Calculated properties

We ran HSE06+D3(BJ) on Sb substituting for Sn in SnPt2S4Se2 (P3m1) (1 in 4) (remark: doubtful: it includes the strain energy of another functional's geometry) and found that its substitution energy is 1.2 eV. When Se substituting for S in Mg3CdS4 (P-43m) (1 in 16) is calculated with PET-OMAD-S (machine-learned potential), the substitution energy is 0.4 eV. We ran PBEsol on Ru on the In site in PtIn2 (Fm-3m) (sublattice concentration 1/16) (remark: doubtful) and found that its substitution energy is 2.1 eV. We ran r2SCAN on Nb on the Ta site in a sheet of HfTaS3Se (sublattice concentration 1/6) and found that its substitution energy is -0.2 eV. We ran HSE06 on Au on the Rh site (11-fold site) in NbRh5Si (P4/mmm) (sublattice concentration 1/20) (remark: doubtful: it includes the strain energy of another functional's geometry) and found that its substitution energy is 0.8 eV. We ran WC on Li substituting for Zn in YRh2Zn3 (P6/mmm) (1 in 18) (remark: doubtful: it includes the strain energy of another functional's geometry) and found that its substitution energy is 0.5 eV. We ran PET-OMat-S (machine-learned potential) on P on the Ti site in tetragonal PbTiO3 (sublattice concentration 1/8) and found that its substitution energy is 4.6 eV. We ran PBEsol on As on the Si site in GeSiC (I-4m2) (sublattice concentration 1/10) and found that its substitution energy is 1.2 eV.